Simulation summary

## ZrNb3Al2C2 (P3m1), (11-20) facet, film 7.8 angstroms in thickness
DFT-PBEsol results
surface energy: 2.7 J/m²

## ZrPtSi2 (Cmcm), As substituting for Si (3-fold site), 1 in 36
DFT (LDA) results
remark: doubtful: it includes the strain energy of another functional's geometry
substitution energy: 1.0 eV

## Li2CaI4 (C2/m), (010) facet, film 11.4 angstroms in thickness
hybrid DFT (HSE06) results
calculated band gap: 4.4 eV

## Ta2W5 (C2/m)
vdW-DF-cx results
density of states within about 0.4 eV of the Fermi level: 0.432 states/eV per atom

## LuPO4 (I41/a), (001) surface, 13.7 Å film
HISS results
electron affinity: 1.5 eV

## Ba2LaNbO6 (C2/m), Nd substitutional on La (Nd(La)), 1 in every 4 substituted
DFT (r2SCAN) results
net spin moment of the cell: 3 μB
largest spin moment on one atom: 2.898 μB

## Ir2AuZn3 (P4/mmm)
hybrid DFT (HSE06) results
calculated band gap: 0.0 eV

## Mn2CoSn3 (Cmmm)
DFT (r2SCAN) results
density of states within about 0.4 eV of the Fermi level: 0.535 states/eV per atom
spin polarisation near the Fermi level: -11.06 %
largest spin moment on one atom: 3.515 μB

## SnGe12Si3 (P3m1)
DFT (r2SCAN) results
lattice constant a: 4.009 Å
lattice constant c: 26.36 Å

## Cr3Co5 (Cmmm)
DFT-PBEsol results
net moment: 0.0 μB per atom

## VMo6 (R-3m), (0001) facet, film 18.8 angstroms in thickness
r²SCAN+SOC results
surface energy: 3.2 J/m²

## W2Mo3 (I4/mmm)
PET-OMat-S (machine-learned potential) results
energy of formation: 0.0 eV per atom

## Ir5Ge7 (I4mm), neutral Ge monovacancy (V(Ge)) (5-fold site), 36-atom cell, Ge-rich growth conditions
DFT-PBEsol results
defect formation energy: 2.7 eV

## CaRh2GaSi (P4/nmm), (100) facet, film 4.1 angstroms in thickness
r²SCAN+SOC results
density of states within about 0.2 eV of the Fermi level: 0.630 states/eV per atom

## CaMg4Rh (Pmma), neutral O at an interstitial site (O(i)), 48-atom supercell
DFT (r2SCAN) results
density of states within about 0.4 eV of the Fermi level: 0.485 states/eV per atom

## Mg3WRh4 (I4/mmm), neutral Rh-on-W antisite, 32-atom cell
DFT (r2SCAN) results
mean outward shift of the defect site's first shell of neighbours: 0.045 Å
largest shift of a host atom: 0.084 Å